{"formula": "Gd-doped m-Hf0.25Zr0.75O2 (P21/c), 6.25 cat% Gd, with 1.56% compensating O vacancies", "case": "fully relaxed Zr23Hf7Gd2O63 supercell, one special quasi-random structure", "xc": "r2SCAN", "remark": "not checked against measurements", "shortest cell edge in the pseudocubic setting [Å]": 5.184, "intermediate pseudo-cubic cell parameter [Å]": 5.224, "max(a_pc, b_pc, c_pc) [Å]": 5.353}
{"formula": "antipolar orthorhombic ZrO2 (space group Pbca) in which vanadium substitutes for 3.12% of the cations and nitrogen for 1.56% of the anions", "case": "fully relaxed Zr31VO63N supercell, one special quasi-random structure", "xc": "r2SCAN", "remark": "not checked against measurements", "shortest cell edge in the pseudocubic setting [Å]": 5.034, "intermediate pseudo-cubic cell parameter [Å]": 5.091, "max(a_pc, b_pc, c_pc) [Å]": 5.261}
{"formula": "non-ferroelectric orthorhombic Hf0.5Zr0.5O2 with Pbcn symmetry", "case": "in-plane lattice fixed to the polar phase's (011) plane at +3% biaxial strain, most stable orientation of this phase, one Hf16Zr16O64 special quasirandom structure", "xc": "LDA", "remark": "not checked against measurements", "shortest cell edge in the pseudocubic setting [Å]": 4.800, "intermediate pseudo-cubic cell parameter [Å]": 5.354, "max(a_pc, b_pc, c_pc) [Å]": 5.603}
{"formula": "monoclinic (P21/c) HfO2 with Lu on 6.25% of the cation sites and compensating vacancies on 1.56% of the O sites", "case": "clamped to the polar phase's (111) plane at -2% biaxial strain, in its own lowest orientation, one quasi-random Hf30Lu2O63 cell", "xc": "r2SCAN", "remark": "not checked against measurements; the monoclinic phase is strongly distorted", "shortest cell edge in the pseudocubic setting [Å]": 5.052, "intermediate pseudo-cubic cell parameter [Å]": 5.157, "max(a_pc, b_pc, c_pc) [Å]": 5.354}